DFT results

When CrFe₄Pd (space group F4̄3m) is calculated with rVV10 (remark: doubtful), the theoretical band gap is 0.00 eV.
When Ga₂In₂N₃Sb (space group R3m) (at p = 4 GPa) is calculated with PET-OMat-S (machine-learned potential) (remark: without LO-TO splitting), the highest zone-center phonon frequency is 598 cm⁻¹.
When Ag₃Y₂ (space group I4/mmm) is calculated with r2SCAN+D3(BJ)-ATM, the volume is 22.0 Å³ per atom.
We ran PBEsol on Al₂GaN₄Y (space group Pmm2) (remark: without LO-TO splitting) and found that its highest zone-center phonon frequency is 699 cm⁻¹.
We ran AM05 on Ga₃LaNi (space group I4̄m2) (remark: doubtful: it includes the strain energy of another functional's geometry) and found that its formation energy is -0.57 eV per atom.
We ran LDA on manganese diboride (space group P6₃/mmc) and found that its net magnetic moment is 0.20 μB per atom. Experimentally, MnB2 (AlB2 type, P6/mmm) has a saturation moment per atom of 0.0833 μB (bulk magnetic measurements).
When Ba₂MnO₆Te (space group Fm3̄m) (+1.5% isotropic strain within the (001) plane) is calculated with r2SCAN (remark: not the ground state; without LO-TO splitting), the highest zone-center phonon frequency is 652 cm⁻¹.
When iridium monoboride (space group P6₃/mmc) is calculated with SOGGA (remark: without LO-TO splitting), the highest zone-center phonon frequency is 699 cm⁻¹.